{"compound": "Ca3Ir2Si4", "space_group": "C2/m", "method": "HSE06", "DOS within ~0.4 eV of E_F [states/eV per atom]": 0.331}